First-principles data

r2SCAN+rVV10 gives TiCrO₃ (space group R-3, No. 148) a density of 4.91 g/cm³, an energy above competing phases of 24 meV/atom and a cohesive energy of 6.28 eV/atom. r2SCAN+rVV10 predicts that PbBa₆Ge₂ (space group P-62m, No. 189) has a shear modulus of 12 GPa and a Young's modulus of 31 GPa. r2SCAN0 predicts that MgCaCs₂F₆ (space group Fm-3m, No. 225) has an energy of formation of -3.69 eV/atom. r2SCAN+U gives MnSr₄O₅ (space group P3m1, No. 156) a net moment of 0.00 μB/atom. r2SCAN+rVV10 gives Zn₄TlAsSe₄ (space group Imm2, No. 44) an energy of formation of -0.60 eV/atom. r2SCAN0 predicts that YKCs₂F₆ (space group Fm-3m, No. 225) has an energy of formation of -3.66 eV/atom. r2SCAN+rVV10 gives Ni₂Co₃La (space group P6/mmm, No. 191) a density of 8.49 g/cm³, an energy above competing phases of 106 meV/atom, a cohesive energy of 4.87 eV/atom and a states at Fermi level of 0.93 per eV per atom. r²SCAN gives In₄PdSr (space group Cmcm, No. 63) an energy of formation of -0.55 eV/atom.